tetragonal RuNiCu [No. 107] / MACE-MPA-0 (machine-learned potential) / compression modulus: 193 GPa
trigonal Ba₂SrSn₃O₉ [No. 164] / rigid-ion Morse (force field) / compression modulus: 154 GPa
monoclinic In₃As₂Sb [No. 8] / PET-OMAD-S (machine-learned potential) / compression modulus: 48 GPa
cubic NbGe [No. 225] / DFT-PBE / compression modulus: 140 GPa